Computed values

Q: What does hybrid DFT (HSE06) give for ZnSnGe2O6 (space group C2/c, #15)?
A: The theoretical minimum direct band gap is 3.43 eV, the theoretical Eg^SOC is 3.32 eV and the theoretical smallest direct gap including spin–orbit coupling (SOC) is 3.42 eV.